palladium copper phosphide Pd2CuP (space group Pnma) by DFT-r2SCAN → Pd 4d PDOS per atom integrated over occupied states 9.2, centre of gravity of the occupied Pd 4d states with respect to the Fermi energy -3.61 eV, Cu 3d PDOS per atom integrated over occupied states 9.7, centre of gravity of the occupied Cu 3d states with respect to the Fermi energy -3.03 eV, P 3p PDOS per atom integrated over occupied states 3.7, centre of gravity of the occupied P 3p states with respect to the Fermi energy -5.45 eV
Ti3VZn2 (space group P4/mmm) by DFT-r2SCAN → Ti 3d PDOS per atom integrated over occupied states 3.1, centre of gravity of the occupied Ti 3d states with respect to the Fermi energy -1.41 eV, V 3d PDOS per atom integrated over occupied states 3.9, centre of gravity of the occupied V 3d states with respect to the Fermi energy -1.68 eV, Zn 3d PDOS per atom integrated over occupied states 9.9, centre of gravity of the occupied Zn 3d states with respect to the Fermi energy -7.23 eV
intermetallic Ti2Ga3Al4 (space group C2/m) by DFT-r2SCAN → Ti 3d PDOS per atom integrated over occupied states 3.1, centre of gravity of the occupied Ti 3d states with respect to the Fermi energy -1.45 eV, Ga 4s PDOS per atom integrated over occupied states 1.1, centre of gravity of the occupied Ga 4s states with respect to the Fermi energy -6.18 eV, Ga 4p PDOS per atom integrated over occupied states 2.2, centre of gravity of the occupied Ga 4p states with respect to the Fermi energy -3.79 eV
strontium silver aluminum fluoride SrAgAlF6 (space group P-31c) by DFT-r2SCAN → Ag 4d PDOS per atom integrated over occupied states 10, VBM-referenced center of mass of the occupied Ag 4d partial DOS -0.59 eV, Al 3p PDOS per atom integrated over occupied states 0.5, VBM-referenced center of mass of the occupied Al 3p partial DOS -4.98 eV, F 2p PDOS per atom integrated over occupied states 5.7, VBM-referenced center of mass of the occupied F 2p partial DOS -3.72 eV
Mn5(PO4)2(P2O7)2 (space group P21/c) by r2SCAN+U → Mn 3d PDOS per atom integrated over occupied states 4.9, centre of gravity of the occupied Mn 3d states with respect to the Fermi energy -4.12 eV, P 3p PDOS per atom integrated over occupied states 1.1, centre of gravity of the occupied P 3p states with respect to the Fermi energy -6.78 eV, O 2p PDOS per atom integrated over occupied states 5.0, centre of gravity of the occupied O 2p states with respect to the Fermi energy -4.59 eV
thulium iron boride TmFe2B2 (space group I4/mmm) by DFT-r2SCAN → Tm 5d PDOS per atom integrated over occupied states 2.2, centre of gravity of the occupied Tm 5d states with respect to the Fermi energy -3.58 eV, Fe 3d PDOS per atom integrated over occupied states 6.7, centre of gravity of the occupied Fe 3d states with respect to the Fermi energy -2.59 eV, B 2p PDOS per atom integrated over occupied states 2.6, centre of gravity of the occupied B 2p states with respect to the Fermi energy -3.26 eV
SbTeAt (space group P3m1) by r2SCAN+rVV10 → Sb 5s PDOS per atom integrated over occupied states 2.0, VBM-referenced center of mass of the occupied Sb 5s partial DOS -8.79 eV, Sb 5p PDOS per atom integrated over occupied states 2.7, VBM-referenced center of mass of the occupied Sb 5p partial DOS -3.76 eV, Te 5s PDOS per atom integrated over occupied states 1.9, VBM-referenced center of mass of the occupied Te 5s partial DOS -11.10 eV
Ba6Au2HI3 (space group C2/m) by r2SCAN+rVV10 → Ba 5p PDOS per atom integrated over occupied states 6.0, centre of gravity of the occupied Ba 5p states with respect to the Fermi energy -14.69 eV, Au 5d PDOS per atom integrated over occupied states 9.8, centre of gravity of the occupied Au 5d states with respect to the Fermi energy -4.90 eV, H 1s PDOS per atom integrated over occupied states 1.6, centre of gravity of the occupied H 1s states with respect to the Fermi energy -4.08 eV
rubidium sodium indium chloride Rb2NaInCl6 (space group P21/c) by r2SCAN+rVV10 → Rb 4p PDOS per atom integrated over occupied states 6.0, VBM-referenced center of mass of the occupied Rb 4p partial DOS -8.26 eV, In 5s PDOS per atom integrated over occupied states 0.8, VBM-referenced center of mass of the occupied In 5s partial DOS -5.88 eV, In 5p PDOS per atom integrated over occupied states 1.4, Cl 3p PDOS per atom integrated over occupied states 5.6
potassium indium neptunium bromide K2InNpBr6 (space group P21/c) by r2SCAN+U → K 3p PDOS per atom integrated over occupied states 6.0, VBM-referenced center of mass of the occupied K 3p partial DOS -13.57 eV, In 5s PDOS per atom integrated over occupied states 1.9, VBM-referenced center of mass of the occupied In 5s partial DOS -2.71 eV, In 5p PDOS per atom integrated over occupied states 0.8, Np 6d PDOS per atom integrated over occupied states 1.7
C8H10F2N6O3 (space group P-1) by r2SCAN+rVV10 → C 2p PDOS per atom integrated over occupied states 2.1, VBM-referenced center of mass of the occupied C 2p partial DOS -6.26 eV, H 1s PDOS per atom integrated over occupied states 0.5, VBM-referenced center of mass of the occupied H 1s partial DOS -7.55 eV, O 2p PDOS per atom integrated over occupied states 4.8, VBM-referenced center of mass of the occupied O 2p partial DOS -3.78 eV
lithium cobalt arsenide LiCoAs (space group P4/nmm) by DFT-r2SCAN → Co 3d PDOS per atom integrated over occupied states 8.0, centre of gravity of the occupied Co 3d states with respect to the Fermi energy -2.19 eV, As 4s PDOS per atom integrated over occupied states 1.7, centre of gravity of the occupied As 4s states with respect to the Fermi energy -11.94 eV, As 4p PDOS per atom integrated over occupied states 4.0, centre of gravity of the occupied As 4p states with respect to the Fermi energy -4.08 eV
intermetallic VNi2Ir (space group I-4m2) by DFT-r2SCAN → V 3d PDOS per atom integrated over occupied states 3.9, centre of gravity of the occupied V 3d states with respect to the Fermi energy -2.49 eV, Ni 3d PDOS per atom integrated over occupied states 8.8, centre of gravity of the occupied Ni 3d states with respect to the Fermi energy -2.06 eV, Ir 5d PDOS per atom integrated over occupied states 8.0, centre of gravity of the occupied Ir 5d states with respect to the Fermi energy -3.66 eV
K2Ac2US6 (space group C2/m) by r2SCAN+rVV10 → K 3p PDOS per atom integrated over occupied states 6.0, VBM-referenced center of mass of the occupied K 3p partial DOS -13.94 eV, Ac 6d PDOS per atom integrated over occupied states 1.7, Ac 5f PDOS per atom integrated over occupied states 0.4, VBM-referenced center of mass of the occupied Ac 5f partial DOS -2.96 eV, U 6d PDOS per atom integrated over occupied states 2.3
bismuth titanium ruthenium oxide BiTiRuO6 (space group P312) by DFT-r2SCAN → Ru 4d PDOS per atom integrated over occupied states 5.5, VBM-referenced center of mass of the occupied Ru 4d partial DOS -4.61 eV, O 2p PDOS per atom integrated over occupied states 4.9, VBM-referenced center of mass of the occupied O 2p partial DOS -3.58 eV
potassium barium iridium hydride KBaIrH6 (space group F-43m) by DFT-r2SCAN → K 3p PDOS per atom integrated over occupied states 6.0, VBM-referenced center of mass of the occupied K 3p partial DOS -12.26 eV, Ba 5p PDOS per atom integrated over occupied states 6.0, VBM-referenced center of mass of the occupied Ba 5p partial DOS -11.43 eV, Ir 5d PDOS per atom integrated over occupied states 8.1, VBM-referenced center of mass of the occupied Ir 5d partial DOS -1.02 eV
intermetallic Y2CuGa (space group P21/m) by DFT-r2SCAN → Ga 4p PDOS per atom integrated over occupied states 2.8, centre of gravity of the occupied Ga 4p states with respect to the Fermi energy -1.65 eV
Gd4O4Se3 (space group Amm2) by DFT-r2SCAN → Se 4p PDOS per atom integrated over occupied states 4.5, VBM-referenced center of mass of the occupied Se 4p partial DOS -2.44 eV
intermetallic La3FeGa5 (space group P-62m) by DFT-r2SCAN → La 5d PDOS per atom integrated over occupied states 2.2, centre of gravity of the occupied La 5d states with respect to the Fermi energy -2.09 eV, La 4f PDOS per atom integrated over occupied states 0.2, centre of gravity of the occupied La 4f states with respect to the Fermi energy -1.35 eV, Fe 3d PDOS per atom integrated over occupied states 6.6, centre of gravity of the occupied Fe 3d states with respect to the Fermi energy -2.61 eV
intermetallic Ca6IrZn (space group Amm2) by DFT-r2SCAN → Ir 5d PDOS per atom integrated over occupied states 8.9, centre of gravity of the occupied Ir 5d states with respect to the Fermi energy -2.01 eV, Zn 3d PDOS per atom integrated over occupied states 10, centre of gravity of the occupied Zn 3d states with respect to the Fermi energy -7.33 eV
intermetallic TiRhPtCu (space group Pmmm) by DFT-r2SCAN → Cu 3d PDOS per atom integrated over occupied states 9.7, centre of gravity of the occupied Cu 3d states with respect to the Fermi energy -3.31 eV
intermetallic LaNi3Cu2 (space group P6/mmm) by DFT-r2SCAN → Cu 3d PDOS per atom integrated over occupied states 9.7, centre of gravity of the occupied Cu 3d states with respect to the Fermi energy -3.35 eV
C2H5CuINS (space group P31c) by r2SCAN+rVV10 → N 2p PDOS per atom integrated over occupied states 3.9, VBM-referenced center of mass of the occupied N 2p partial DOS -7.73 eV, H 1s PDOS per atom integrated over occupied states 0.6, VBM-referenced center of mass of the occupied H 1s partial DOS -7.21 eV, Cu 3d PDOS per atom integrated over occupied states 9.8, VBM-referenced center of mass of the occupied Cu 3d partial DOS -1.47 eV
Y4AuAl3 (space group P4/mmm) by DFT-r2SCAN → Y 4d PDOS per atom integrated over occupied states 2.2, centre of gravity of the occupied Y 4d states with respect to the Fermi energy -2.34 eV, Au 5d PDOS per atom integrated over occupied states 9.6, centre of gravity of the occupied Au 5d states with respect to the Fermi energy -5.11 eV, Al 3p PDOS per atom integrated over occupied states 2.2, centre of gravity of the occupied Al 3p states with respect to the Fermi energy -2.28 eV